Simulation summary

crystal & functional & remark & vertical height of F above the outermost atomic layer of the monolayer, charge state 0 [Å] & Bader net charge on fluorine in charge state 0 [e] & N_↑ − N_↓ (q = -1) [μB] & d(F–Te) to the nearest neighbour at q = -1 [Å] & vertical height of F above the outermost atomic layer of the monolayer, charge state -1 [Å] & Bader net charge on fluorine in charge state -1 [e] \\
\hline
F adatom on free-standing monolayer 2H-MoTe$_2$ & hybrid DFT (HSE06) & such sites, shapes and spins missed their lab check & 1.65 & -0.74 & 0.0 & 2.58 & 1.61 & -0.82 \\